Simulation summary

1. In5AlAs6 [Pm, #6], Sn-on-In substitution (site 5 of 5), 1 out of 10: r2SCAN+SOC (remark: doubtful) substitution energy E_sub 1.18 eV
2. Ga2BN2P (100) surface [Imm2, #44], film thickness 8.0 Å: r2SCAN+rVV10 electron affinity 3.91 eV
3. MgCd2Sc3Ta3 [Fmm2, #42]: DFT-PBEsol calculated density 8.687 g/cm3, mean distance to the closest neighbouring atom 2.894 Å, lattice parameter a 4.072 Å, cell length b 12.36 Å, c-axis length 14.08 Å, mean bond length at the Mg site for 12-fold coordination 3.086 Å
4. Y5InAl2 [Fmmm, #69], neutral Al antisite on the Y site (4-fold site), 32-atom simulation cell: DFT-r2SCAN electronic DOS in a window of about ±0.4 eV centered on the Fermi energy 0.858 states/eV per atom
5. Nb5Se4 [I4/m, #87], Zr-on-Nb substitution (12-fold site), 1 out of 15: r2SCAN+SOC (remark: doubtful: it includes the strain energy of another functional's geometry) substitution energy E_sub -0.34 eV
6. Ba2LaRuO6 [P-1, #2], Cl-on-O substitution (site 1 of 3), 1 out of 24: DFT-HSE06 (remark: not the ground state) calculated highest occupied to lowest unoccupied eigenvalue gap 1.035 eV, total magnetic moment per cell 11 μ_B, largest local magnetic moment (spin contribution) 1.849 μ_B
7. Na2PbCdCl6 [R3, #146]: DFT-HSE06 calculated max. energy gap near E_F 4.568 eV, calculated highest occupied to lowest unoccupied eigenvalue gap 4.568 eV
8. CsRb3Tl2Cl10 [Pmm2]: DFT-r2SCAN (remark: doubtful: the cell and its end members may not have kept one structure) alloy formation enthalpy from the I4mm parent compounds Cs2TlCl5 and Rb2TlCl5 0.739 meV atom⁻¹
9. BeCdSSe (11-20) surface [P3m1, #156], film thickness 17.1 Å: HISS electron affinity 3.12 eV
10. MgB4 (001) surface [Pnma, #62], film thickness 3.7 Å: HSE12s calculated band gap E_g 0.00 eV
11. MoGeSi (100) surface [P4/nmm, #129], film thickness 6.8 Å: DFT (LDA) vacuum work function 4.94 eV
12. Al2SiS [I-42d, #122]: DFT (LDA) K_0 72 GPa